Calculations on aluminum-site boron neighboring aluminum-site zirconium (B_Al–Zr_Al) in wurtzite AlN (charge -1, spin 1, about Cs symmetry, nucleus: Al with 4 N at 1.87 to 1.90 Å, 5.39 Å from the atom with the most spin, mean of 2 alike) with PBEsol on HSE06 geometries (remark: sensitive to the k-mesh) yield a quadrupole coupling eQVzz/h of ²⁷Al of 1.98 MHz and a net spin on the atom (in its Voronoi cell) of 0.010 electrons.
Calculations on aluminum-site hafnium neighboring aluminum-site hafnium (Hf_Al–Hf_Al) in corundum (Al2O3) (charge +1, spin 1/2, about D3 symmetry, nucleus: Al with 6 O at 1.83 to 2.00 Å, 3.51 Å from the atom with the most spin, mean of 6 alike) with r2SCAN on HSE06 geometries yield a quadrupole coupling eQVzz/h of ²⁷Al of -3.34 MHz and a net spin on the atom (in its Voronoi cell) of 0.001 electrons.